Task: estimate the r2SCAN meta-GGA result for the Ga_Si defect in TaSiC2 (No. 186) (1 in 8).
Answer: mean density of states in a window of roughly ±0.4 eV centred on EF 0.291 states/eV per atom

Q: What does DFT (PBEsol) give for ordered Sn0.125Ge0.4375Si0.4375 (No. 5)?
A: The a-axis lattice constant is 8.028 Å, the cell length b is 11.36 Å and the c is 8.971 Å.

Q: What does DFT (PBEsol) give for TiV3Pd4Si4 (No. 6)?
A: The mean density of states in a window of roughly ±0.4 eV centred on EF is 0.713 states/eV per atom, the DOS spin polarization near EF is 20.49 % and the max. atomic spin moment ms is 0.792 Bohr magnetons.

Task: estimate the DFT (PBEsol) result for the (110) AlInGaPSb2 surface (No. 20) (11.5 Å film).
Answer: surface energy σ 0.6 J/m2

Q: What does DFT (PBEsol) give for the Zn_Ga defect in LiPtGa2 (No. 225) (1 in 16)?
A: The mean density of states in a window of roughly ±0.4 eV centred on EF is 0.232 states/eV per atom.

Q: What does DFT (PBEsol) give for the V_Te× defect in PbCdSeTe (No. 160) (under +3% of biaxial strain in the (0001) plane (on the ordered crystal's own axes), 28-atom cell, from the pure elements)?
A: The E_f is 1.8 eV.

Q: What does AM05 give for the F_O defect (site 2 of 3) in Li3CrO4 (No. 31) (12.5% F)?
A: The calculated maximum bandgap in the neighbourhood of the Fermi energy is 2.486 eV and the calculated electronic gap between occupied and empty levels is 0.000 eV.

Task: estimate the r2SCAN meta-GGA result for a two-dimensional crystal of Sn3S2Se4 (No. 12) (2 layers).
Answer: directionally averaged hole effective mass (harmonic mean) 0.361 mₑ

Q: What does DFT (PBE) give for Mg3Zn2O5 (Immm)?
A: The calculated min. direct gap is 2.796 eV.

Task: estimate the SevenNet-l3i5+D3(BJ) (machine-learned potential) result for YSc2In2N5 (No. 12).
Answer: V/N 13 Å3/atom

Task: estimate the PBE+D3(BJ) result for the Cl_Se defect (site 1 of 3) in ordered BiTe0.5Se0.5 (No. 156) (1 in 9) (remark: doubtful).
Answer: total spin moment per cell 0.304 Bohr magnetons and max. atomic spin moment ms 0.022 Bohr magnetons

Q: What does DFT-LDA give for the (11-20) CoPt surface (No. 166) (5.3 Å film)?
A: The mean nearest-neighbour (NN) spacing is 2.444 Å, the slab thickness between the outermost nuclei is 3.918 Å and the shortest interatomic distance is 2.395 Å.

Q: What does DFT (PBEsol) give for the (110) Ca3BN3 surface (No. 123) (7.5 Å film)?
A: The mean nearest-neighbour (NN) spacing is 1.880 Å, the slab thickness between the outermost nuclei is 5.008 Å and the shortest interatomic distance is 1.355 Å.

Q: What does DFT-LDA give for a two-dimensional crystal of ZrTe2 (No. 164) (3 layers)?
A: The WF is 5.2 eV.

Q: What does PBE+D3(BJ) give for the (10-10) wurtzite GaSb surface (No. 186) (7.5 Å film) (remark: doubtful: it includes the strain energy of another functional's geometry)?
A: The surface energy σ is 0.6 J/m2.

Q: What does r2SCAN meta-GGA give for Ca2Mn3O8 (No. 12)?
A: The magnetization M is 0.7 Bohr magnetons per atom.